Calculated properties

When BaNiPdP2 (space group P4/nmm) is calculated with r2SCAN meta-GGA, the net magnetic moment is 0.00 μB/atom. When K3MoCl5 (space group Cmcm) is calculated with r²SCAN+U+rVV10, the net magnetic moment is 0.00 μB/atom. When TiTa3N2Cl (space group P-3m1) is calculated with DFT (PBE), the net magnetic moment is 0.00 μB/atom. When Cu5In4S9 (space group C2) is calculated with DFT (PBE), the net magnetic moment is 0.00 μB/atom. We ran r²SCAN+U on ZnNiF6 (space group R-3) and found that its net magnetic moment is 0.00 μB/atom. When Ra2PbFeO6 (space group P4mm) is calculated with r2SCAN meta-GGA, the net magnetic moment is 0.00 μB/atom. We ran r2SCAN meta-GGA on ThCo2 (space group Cmmm) and found that its net magnetic moment is 0.00 μB/atom. We ran r2SCAN meta-GGA on Ba2CaGaTe4I (space group Cmc21) and found that its net magnetic moment is 0.00 μB/atom. We ran r²SCAN+D4 on HgBrCl (space group Cmc21) and found that its net magnetic moment is 0.00 μB/atom. We ran DFT (PBE) on Ho3Pd3GaGe2 (space group P-62m) (remark: 4f moments left out) and found that its net magnetic moment is 0.00 μB/atom. When Li4CuAlSe4 (space group P-42m) is calculated with r²SCANh, the net magnetic moment is 0.00 μB/atom. We ran r2SCAN meta-GGA on Pb2MgF6 (space group P-31m) and found that its net magnetic moment is 0.00 μB/atom.